Computed values

## FeCo₃Pt₃ [Cm], same cell size and shape as FeCo₃Ni₃
DFT (r2SCAN) results
density of states N(E) averaged over approximately EF ± 0.2 eV: 0.676 states/eV per atom
spin polarisation near the Fermi level: -52.83 %
largest single-site spin moment (m_max): 2.776 μ_B

## CoGa₂ [P4/mmm]
DFT (r2SCAN) results
volume per atom: 14.6 Å3/atom